Computed values

When a two-dimensional structure of In6Se5S (+1% in-plane biaxial strain) is calculated with PBE0@PBE (remark: doubtful), the IP is 6.7 eV.

When Fe3PdNi2 in C2/m ((001)-plane biaxial strain: +2%, cell clamped out of plane) is calculated with PBEsol, the nearest-neighbor distance averaged over all atoms is 2.491 Å, the shortest Pd–neighbor distance in the first coordination shell is 2.599 Å and the distance from palladium to the furthest atom in its first coordination sphere is 2.638 Å.

When HfCr2Ta3N6 in Pmm2 (fixed HfTi2Ta3N6 cell) is calculated with r2SCAN, the net spin moment is 0.5 μB/atom.

When TaNbS5 in P2/m is calculated with MACE-MPA-0 (machine-learned potential) (remark: without LO-TO splitting), the top zone-centre optical mode is 396 cm-1.

When Cu4CoPtNi2 in P4/mmm is calculated with PBE, the net spin moment is 0.3 μB/atom.

We ran PBE on MnFe4Co3 in Cmm2 and found that its net spin moment is 2.1 μB/atom.

When La2TiN2S2 in P-6m2 is calculated with PBE, the theoretical energy gap is 0.0 eV.

When Na6S5O in P31m ((0001)-plane biaxial strain: -1.5%, cell clamped out of plane) is calculated with HSE06@PBE, the theoretical energy gap is 2.1 eV.

When Ga3P2As in Cc is calculated with PBEsol (remark: doubtful), the effective mass of electrons is 0.11 m_e.

When PbMgSeTe in P3m1 is calculated with revPBE, the hole effective mass (harmonic mean over directions) is 0.472 m_e.

When lithium orthotantalate in I4/mmm is calculated with PBEsol, the heat of formation is -2.5 eV atom⁻¹.

When ordered Hf0.5Ti0.5O2 in C2/m (-0.8% (001) biaxial strain) is calculated with PBEsol, the V/N is 12 Å³ per atom.

We ran B3LYP on ordered ZnSe0.25Te0.75 in P-4m2 and found that its theoretical energy gap is 2.4 eV.

We ran SCAN on WCo2Al in Fm-3m (non-spin-polarized) (remark: doubtful: it includes the strain energy of another functional's geometry) and found that its energy difference ΔE relative to the calculation started from ferromagnetic (FM) order is 389.6 meV per Co atom.

When NbWCr2N2 in P4/nmm (P4/nmm configuration, 50% heteroatomic pairs) is calculated with PBEsol, the electronic density of states near the Fermi level (within about 0.4 eV) is 0.454 states/eV per atom.

When 1T-vanadium disulfide (fixed PtS2 cell) is calculated with LDA, the electronic density of states near the Fermi level (within about 0.2 eV) is 0.917 states/eV per atom, the average electron speed at the Fermi level is 1.746 10⁵ m/s, the spin polarization ratio near the Fermi energy is 85.87 % and the largest local spin magnetic moment μ_spin is 1.114 μB.

We ran PBEsol on ordered Sn1.5Ge1.5N4 in Pm (+1% (001) biaxial strain) and found that its theoretical direct gap E_g,dir is 0.753 eV.

We ran MS2 on a two-dimensional structure of germanium selenide (+0.8% in-plane biaxial strain) and found that its IP is 4.6 eV.

When InGaAl5As7 in Cm (+2% uniaxial strain parallel to [010]) is calculated with GFN1-xTB (tight binding), the total energy per atom referenced to zero strain is 1.708 meV per atom and the stress along the uniaxial loading direction (positive for tension) is 1.181 GPa.

When Zr3Co6Ga2 in Im-3m is calculated with PBE, the a-axis length is 8.562 Å.

We ran PET-OMat-S (machine-learned potential) on Li4MnCo3O8 in R-3m and found that its V/N is 8 Å³ per atom.

We ran PBE on InAl5N6 in P31m (remark: without LO-TO splitting) and found that its top zone-centre optical mode is 744 cm-1.

We ran LDA on ordered Sn0.25Ge0.75Se in Pm and found that its hole effective mass (harmonic mean over directions) is 0.376 m_e.

We ran SevenNet-l3i5 (machine-learned potential) on MgHg2CoO4 in Cm and found that its V/N is 15 Å³ per atom.